Simulation summary

## NaCl-type neodymium monotelluride
r²SCAN+rVV10 results
elastic shear modulus: 26 GPa
elastic modulus: 68 GPa